Calculated properties

At the r2SCAN+DMFT at 600 K level, MgRuO₄ (Cmcm) (double counting: following, bands: r2scan, kelvin: 600) shows a magnetic ions' share of the states at the poorer edge of that gap of 46 %.
According to r2SCAN+DMFT at 600 K, Ba₆Ni₅O₁₅ (R32) has a magnetic ions' share of the states at the poorer edge of that gap of 0.00 %.
According to PBEsol+DMFT at 600 K, olivine MnPO₄ has a magnetic ions' share of the states at the poorer edge of that gap of 68 %.
According to PBEsol+DMFT at 600 K, BaZnCoF₇ (P2₁/c) has a magnetic ions' share of the states at the poorer edge of that gap of 10 %.
According to PBEsol+DMFT at 600 K, 4H-SrMnO3 (P63/mmc) has a magnetic ions' share of the states at the poorer edge of that gap of 63 %.
According to r2SCAN+DMFT at 600 K, MgNi2O4 (I41/amd) has a magnetic ions' share of the states at the poorer edge of that gap of 57 %.
At the r2SCAN+DMFT at 600 K level, CdVO₃ (Pnma) shows a magnetic ions' share of the states at the poorer edge of that gap of 85 %.
According to PBEsol+DMFT at 600 K, FeSbO₂F₂ (C2/c) has a magnetic ions' share of the states at the poorer edge of that gap of 5 %.
According to PBEsol+DMFT at 600 K, Bi2CoMnO6 (C2/c) has a magnetic ions' share of the states at the poorer edge of that gap of 8 %.
At the PBEsol+DMFT at 600 K level, Mn₃O₄ (I4₁/amd) shows a magnetic ions' share of the states at the poorer edge of that gap of 63 %.
At the PBEsol+DMFT at 600 K level, Tl₂Fe(SO₄)₂·6H₂O (P2₁/c) shows a magnetic ions' share of the states at the poorer edge of that gap of 0.00 %.
According to r2SCAN+DMFT at 600 K, Na2CrF4 (P21/c) has a magnetic ions' share of the states at the poorer edge of that gap of 87 %.